formula, symmetry, case, theory, calculated Kane energy at the minimum direct band gap [eV]
RbSb(BF4)F3, P213, "gap: HSE06, wavelength: 193, thickness: 500", r²SCAN, 1.86